Within r2SCAN, Cs₂Zn₃RhF₁₂ (space group R3̄m, no. 166) is found to have an electrons per atom (filled shells, F 2p) of 5.7 and a band centre from the Fermi level (filled shells, F 2p) of -3.57 eV. BaIn₈ (space group I4/mmm, no. 139) was studied in r2SCAN, where its electrons per atom (filled shells, Ba 5p) equals 5.9, its band centre from the Fermi level (filled shells, Ba 5p) equals -13.98 eV, its electrons per atom (filled shells, In 5s) equals 1.3, its band centre from the Fermi level (filled shells, In 5s) equals -4.70 eV, its electrons per atom (filled shells, In 5p) equals 1.8 and its band centre from the Fermi level (filled shells, In 5p) equals -3.20 eV. ScZn3 (space group Pnma) was studied in r2SCAN, where its electrons per atom (filled shells, Sc 3d) equals 2.3, its band centre from the Fermi level (filled shells, Sc 3d) equals -1.62 eV, its electrons per atom (filled shells, Zn 3d) equals 10 and its band centre from the Fermi level (filled shells, Zn 3d) equals -7.43 eV. V₄PdPt₅ (space group P4/mmm, no. 123) was studied in r2SCAN, where its electrons per atom (filled shells, V 3d) equals 3.9, its band centre from the Fermi level (filled shells, V 3d) equals -1.98 eV, its electrons per atom (filled shells, Pd 4d) equals 9.3, its band centre from the Fermi level (filled shells, Pd 4d) equals -2.63 eV, its electrons per atom (filled shells, Pt 5d) equals 8.9 and its band centre from the Fermi level (filled shells, Pt 5d) equals -4.19 eV. Y3Co2Zn9 (space group Immm) was studied in r2SCAN, where its electrons per atom (filled shells, Y 4d) equals 2.7, its band centre from the Fermi level (filled shells, Y 4d) equals -2.14 eV, its electrons per atom (filled shells, Co 3d) equals 7.9, its band centre from the Fermi level (filled shells, Co 3d) equals -2.09 eV, its electrons per atom (filled shells, Zn 3d) equals 9.9 and its band centre from the Fermi level (filled shells, Zn 3d) equals -7.40 eV. Within r2SCAN+rVV10, CuMnFeTe₃ (space group P2₁/m, no. 11) is found to have an electrons per atom (filled shells, Cu 3d) of 9.7, a band centre from the Fermi level (filled shells, Cu 3d) of -2.75 eV, an electrons per atom (filled shells, Mn 3d) of 5.5, a band centre from the Fermi level (filled shells, Mn 3d) of -3.12 eV, an electrons per atom (filled shells, Fe 3d) of 6.7 and a band centre from the Fermi level (filled shells, Fe 3d) of -3.00 eV. Zr₃Cu₄Sn₆ (space group I4/mmm, no. 139) was studied in r2SCAN, where its electrons per atom (filled shells, Zr 4d) equals 3.3, its band centre from the Fermi level (filled shells, Zr 4d) equals -2.09 eV, its electrons per atom (filled shells, Cu 3d) equals 9.7, its band centre from the Fermi level (filled shells, Cu 3d) equals -3.54 eV, its electrons per atom (filled shells, Sn 5s) equals 1.4 and its band centre from the Fermi level (filled shells, Sn 5s) equals -8.11 eV. Sc₁₂Ni₅Bi (space group Immm, no. 71) was studied in r2SCAN, where its electrons per atom (filled shells, Sc 3d) equals 1.9, its band centre from the Fermi level (filled shells, Sc 3d) equals -1.50 eV, its electrons per atom (filled shells, Ni 3d) equals 8.9, its band centre from the Fermi level (filled shells, Ni 3d) equals -2.31 eV, its electrons per atom (filled shells, Bi 6s) equals 1.7 and its band centre from the Fermi level (filled shells, Bi 6s) equals -11.79 eV. HfZr2Fe (space group C2/m) was studied in r2SCAN, where its electrons per atom (filled shells, Hf 5d) equals 3.0, its band centre from the Fermi level (filled shells, Hf 5d) equals -1.61 eV, its electrons per atom (filled shells, Zr 4d) equals 3.2, its band centre from the Fermi level (filled shells, Zr 4d) equals -1.67 eV, its electrons per atom (filled shells, Fe 3d) equals 6.9 and its band centre from the Fermi level (filled shells, Fe 3d) equals -1.96 eV. rocksalt LaSe (space group Fm3̄m, no. 225) was studied in r2SCAN+rVV10, where its electrons per atom (filled shells, La 5d) equals 2.1, its electrons per atom (filled shells, La 4f) equals 0.2, its band centre from the Fermi level (filled shells, La 4f) equals -2.22 eV, its electrons per atom (filled shells, Se 4p) equals 4.4 and its band centre from the Fermi level (filled shells, Se 4p) equals -4.47 eV. Within r2SCAN, Sc2Rh5Si (space group Pbam) is found to have an electrons per atom (filled shells, Sc 3d) of 1.8, a band centre from the Fermi level (filled shells, Sc 3d) of -2.60 eV, an electrons per atom (filled shells, Rh 4d) of 8.4, a band centre from the Fermi level (filled shells, Rh 4d) of -2.51 eV, an electrons per atom (filled shells, Si 3p) of 2.8 and a band centre from the Fermi level (filled shells, Si 3p) of -4.05 eV. Within r2SCAN, CaPt₂Ge (space group Cmcm, no. 63) is found to have an electrons per atom (filled shells, Pt 5d) of 9.2, a band centre from the Fermi level (filled shells, Pt 5d) of -3.15 eV, an electrons per atom (filled shells, Ge 4s) of 1.6, a band centre from the Fermi level (filled shells, Ge 4s) of -9.08 eV, an electrons per atom (filled shells, Ge 4p) of 3.0 and a band centre from the Fermi level (filled shells, Ge 4p) of -4.14 eV. Within r2SCAN, CaAg₄Al₂ (space group I4/mmm, no. 139) is found to have an electrons per atom (filled shells, Ag 4d) of 9.8, a band centre from the Fermi level (filled shells, Ag 4d) of -5.43 eV, an electrons per atom (filled shells, Al 3p) of 2.8 and a band centre from the Fermi level (filled shells, Al 3p) of -3.38 eV. Na₃Ca₃ReO₈ (space group R3̄m, no. 166) was studied in r2SCAN, where its electrons per atom (filled shells, Re 5d) equals 3.8, its band centre from the valence band top (filled shells, Re 5d) equals -5.65 eV, its electrons per atom (filled shells, O 2p) equals 5.1 and its band centre from the valence band top (filled shells, O 2p) equals -2.27 eV. Within r2SCAN+rVV10, Ag6SnTe4 (space group Fmm2) is found to have an electrons per atom (filled shells, Ag 4d) of 9.9, a band centre from the Fermi level (filled shells, Ag 4d) of -4.64 eV, an electrons per atom (filled shells, Sn 5s) of 1.9, a band centre from the Fermi level (filled shells, Sn 5s) of -6.35 eV, an electrons per atom (filled shells, Sn 5p) of 2.0 and an electrons per atom (filled shells, Te 5s) of 1.8. Within r2SCAN, Sr₄Sn₅Ge₂ (space group P2/m, no. 10) is found to have an electrons per atom (filled shells, Sn 5s) of 1.6, a band centre from the Fermi level (filled shells, Sn 5s) of -7.14 eV, an electrons per atom (filled shells, Sn 5p) of 3.1, a band centre from the Fermi level (filled shells, Sn 5p) of -2.32 eV, an electrons per atom (filled shells, Ge 4s) of 1.5 and a band centre from the Fermi level (filled shells, Ge 4s) of -8.83 eV.